PBEsol (partly with r2SCAN force constants) + T-matrix and Boltzmann transport gives Na at the Si position in 3C-SiC [F-43m, No. 216] (neutral, 3 unpaired electrons, 1e20 defects/cm³) (remark: the same calculation in r2SCAN missed its lab check; leaves out scattering by the defect's spin or reorientation; may not be converged in the phonon mesh; the change in the bonds probably reaches beyond the atoms calculated; from a small supercell, whose images affect the defect strongly) a lattice thermal conductivity κ_L at 200 K of 292 W m⁻¹ K⁻¹, a lattice thermal conductivity κ_L at 400 K of 157 W m⁻¹ K⁻¹ and a lattice thermal conductivity κ_L at 600 K of 112 W m⁻¹ K⁻¹.